With DD-r²SCAN, we obtain for Ga on Zn's site next to Zn on Ga's site in InGaZnO4 (P2/m) (with its cations ordered, in its lowest form at each charge) (remark: not checked against measurements) a relaxation volume ΔV_rel of the 0 charge state of 0.4 Å3, a formation energy sensitivity to equibiaxial tensile strain in the (001) plane for the defect with charge 0, ∂E_form/∂ε of 10 meV/% and a strain derivative of the defect formation energy under uniaxial tension along [100], charge state 0 of 18 meV/%.